DFT results

WSn3S3Se5 [P3m1]; r²SCAN+rVV10 (remark: doubtful: it includes the strain energy of another functional's geometry); heat of formation -0.40 eV per atom
rhombohedral La2LuAlO6 [R-3, #148]; DFT (PBEsol) (remark: doubtful: it includes the strain energy of another functional's geometry); heat of formation -3.52 eV per atom
monoclinic ordered CdSe0.4Te0.6 [C2/m, #12]; DFT (PBEsol) (remark: doubtful: it includes the strain energy of another functional's geometry); heat of formation -0.32 eV per atom
B1 PbS, started as rocksalt; r²SCAN+rVV10; heat of formation -0.74 eV per atom; vs experimental value: formation enthalpy -100.4 kJ/mol (298 K)
Ti3Co3Ge2Si [P-62m]; DFT (LDA) (remark: doubtful: it includes the strain energy of another functional's geometry); heat of formation -0.69 eV per atom
trigonal TaWCrC [P3m1, #156]; DFT (LDA); heat of formation 0.05 eV per atom
V2HfMoO8 [Cmmm]; DFT (PBE); heat of formation -2.49 eV per atom
tetragonal PbAl2SnO6 [I-42m, #121]; SevenNet-0 (machine-learned potential); heat of formation -2.01 eV per atom
monoclinic AgAlAs2P2 [C2, #5]; DFT (r2SCAN) (remark: doubtful: it includes the strain energy of another functional's geometry); heat of formation -0.13 eV per atom
tetragonal MnCoNi6 [P4/mmm, #123]; SevenNet-l3i5 (machine-learned potential); heat of formation -0.03 eV per atom
trigonal InGaAlSb3 [P3m1, #156]; DFT (r2SCAN) (remark: doubtful: it includes the strain energy of another functional's geometry); heat of formation -0.23 eV per atom
monoclinic ordered PtGe0.375Si0.625 [Pm, #6]; PET-MAD-S 1.6 (machine-learned potential); heat of formation -0.61 eV per atom
tetragonal Li2BaTa2O7 [I4/mmm, #139]; DFT (PBEsol); heat of formation -2.88 eV per atom
orthorhombic HfWC2 [Pmm2, #25]; DFT (PBE); heat of formation -0.09 eV per atom
tetragonal Bi3FeAl2O9 [P4/mmm, #123]; SCAN (remark: doubtful: it includes the strain energy of another functional's geometry); heat of formation -1.85 eV per atom
orthorhombic CuInSnO4 [Pmc2_1, #26]; SevenNet-l3i5 (machine-learned potential); heat of formation -1.25 eV per atom